Simulation summary

1. a-SiO2 (4.1 OH/nm²), reaction [C4H7O2]* + Hf(NMe2)4 → NMe2* + [C4H7O2]Hf(NMe2)3 (Hf(NMe2)4 = tetrakis(dimethylamido)hafnium) at a full inhibitor layer of butanoic acid (bound by nPrCOOH + OH* → C4H7O2* + H2O; 3.4 per nm²), surface cell area 1.45 nm², p = 10 Pa: transition-state theory on HSE06-D3(BJ)//r2SCAN+rVV10 (remark: not checked against measurements; an unconfirmed saddle; one patch of a glass that a learned potential made; the separated products may be too high; the slab has a lower form; with estimated vibrations) log10 of the site-normalised net rate (s⁻¹) at 150 °C, parallel reactions not considered -15.6, log10 of the site-normalised net rate (s⁻¹) at 250 °C, parallel reactions not considered -13.6, log10 of the site-normalised net rate (s⁻¹) at 350 °C, parallel reactions not considered -12.3
2. a-Si3N4 with 4.3 NH2/nm² and 4.3 NH/nm², reaction N-H* + MoO2Br2 → N-MoO2Br* + HBr, surface cell area 1.16 nm², p = 10 Pa: transition-state theory on HSE06-D3(BJ)//r2SCAN+rVV10 (remark: r2SCAN+rVV10 missed its lab check on sticking probabilities; its edge-sharing tetrahedra may be unusually reactive; one patch of a glass that a learned potential made; the adsorbed by-product has given its proton to another atom; the slab has a lower form; with estimated vibrations) log10 of the site-normalised net rate (s⁻¹) at 150 °C, parallel reactions not considered 1.3, log10 of the site-normalised net rate (s⁻¹) at 250 °C, parallel reactions not considered 3.7, log10 of the site-normalised net rate (s⁻¹) at 350 °C, parallel reactions not considered 4.1, log10 of the site-normalised net rate (s⁻¹) at 450 °C, parallel reactions not considered 4.0